First-principles data

When monoclinic LiSi5BO12 in Cc is calculated with r2SCAN, the total magnetic moment per atom is 0.00 μB per atom.